Calculated properties

1. S atom replacing the N of an N dangling bond backed by two Si, near the Si₃N₄ interface on polar GaN faces, 2.7 Å into the amorphous Si3N4 from interface 1, the Ga face, (0001), of GaN against Si3N4: DFT-r2SCAN (remark: one site in one model; not checked against measurements) passivation reaction energy (negative if exothermic) exchanging atoms with orthorhombic S8 and N2 molecules (Fermi level at mid-gap of GaN) 0.60 eV